Task: estimate the hybrid DFT (HSE06) result for a thin (100)-oriented layer of Au3Lu (about 7 Å thick, with Ag for the outermost Au).
Answer: density of states N(E) averaged over approximately EF ± 0.2 eV 0.271 states/eV per atom

Q: What does DFT (LDA) give for the orthorhombic GaNiV4(010) surface (Cmmm, No. 65) (12.4 Å film)?
A: The density of states N(E) averaged over approximately EF ± 0.2 eV is 1.198 states/eV per atom.

Q: What does vdW-DF-cx give for rhombohedral ZrBaP2 (R-3m, No. 166)?
A: The density of states N(E) averaged over approximately EF ± 0.2 eV is 0.190 states/eV per atom and the average vF is 5.320 10⁵ m/s.

Q: What does DFT (r2SCAN) give for a (101) film of Zr4GaSi (about 8 Å thick (on the ordered crystal's own axes), with Cd for the outermost Ga)?
A: The density of states N(E) averaged over approximately EF ± 0.2 eV is 0.927 states/eV per atom.